Computed values

gaseous ReO3Me (name: methyltrioxorhenium) was studied in ωB97M-V//ωB97X-D3(BJ), where its vertical ionisation energy (VIE) equals 11.94 eV.

Within r2SCAN-D4//ωB97X-D3(BJ), gaseous PHBr2 (name: dibromophosphine) (remark: this method's mean absolute error is over its lab check's limit) is found to have a vertical ionisation energy (VIE) of 9.52 eV.